formula & space group & system & method & result \\
\hline
beta-Ti₃Au & Pm3̄n, no. 223 & - & SCAN & DOS near EF (about ±0.4 eV) 0.978 states/eV per atom \\
AlB2-type MgB₂ & - & Y on the Mg site (Y_{Mg}), 1 in 8 & PBEsol & ΔE_sub -1.37 eV \\
B1 MgSe & - & C on the Se site (C_{Se}), 1 in 27 & LC-ωPBE & total spin moment ms of the cell 2 μB; maximum local spin moment 0.714 μB \\
Ga₃Al₄N₇ & R3m, no. 160 & P on the N site (P_{N}) (site 7 of 7), 14.3% P & vdW-DF3-opt2 & calculated E_LUMO − E_HOMO 0.000 eV \\